Formula & System & Functional & Remark & Result \\
\hline
quartz-type germanium dioxide & In substituting for Ge & DD-RSH-CAM & this method missed its lab check on levels & emission width at 300 K (electron capture at charge 0) 0.83 eV \\
Al-site Ag in the Σ5 (310)/[001] symmetric tilt GB of RuAl with the CsCl structure & solute coverage 1.18 atoms/nm² & PBEsol + Landauer transport & the same calculation in r2SCAN missed its lab check on pure metals' clean boundaries; may not be converged & specific resistance added to the clean boundary's 0.060 fΩ m²; specific resistance 2.30 fΩ m²; mean electron reflection probability 75.1 %; Landauer conductance per area 0.3264 ×10¹⁵ S/m² \\
the gas-phase dissociation W(CO)4(SMe2)⁻ → W(CO)3(SMe2)⁻ + CO & - & ωB97M-V//ωB97X-D3(BJ) & not checked against measurements & dissociation energy at 0 K 2.03 eV \\
zincblende boron nitride & Zn substituting for B, BTE-RTA, T = 300 K, q = -1, n_def = 1e20 cm⁻³, carrier-phonon scattering not included & r2SCAN + T-matrix and Boltzmann transport & this method missed its lab check on dopants that give free carriers; the defect's scattering is probably a little low & phonon frequency (below which 50% of the heat is carried) 11 THz; phonon mean free path (below which 50% of the heat is carried) 90 nm \\
pristine W(110) & surface W atom (bonded to 10 W, and to Si of the adsorbate; level with the adsorbate-free surface's top heavy atom) beside reacted SiMe2(NMe2)2 (split into C5H15N2Si (on W) and CH3 (on W)), at a coverage of 0.88/nm² & r2SCAN on r2SCAN+rVV10 geometries & other products may be lower & Bader charge of W (ground state) 0.01 e; Bader charge of W (with the core hole, counting its charge) -0.64 e \\
gas-phase dissociation GeMe3(SiCl3)⁻ → GeMe3⁻ + SiCl3 & - & ωB97M-V//ωB97X-D3(BJ) & not checked against measurements & dissociation energy at 0 K 2.62 eV \\
aqueous conversion of [RuF3(OH)3]²⁻ (octahedral, triplet) to [RuF3(OH)3]²⁻ (octahedral, singlet) & - & ωB97M-V/SMD//B3LYP-D4 with no outer waters & not checked against measurements & standard Gibbs energy change at 25 °C 61.7 kJ/mol \\
IrF6 on NH-precovered Ir(111) (5.8 NH/nm²) & 1.03 nm² surface supercell & rev-vdW-DF2 & the layer rearranges into a higher form than its reference, and a lower one may exist & shortest bond from adsorbate F to surface Ir 2.17 Å; longest Ir-F bond length within the adsorbate 2.01 Å \\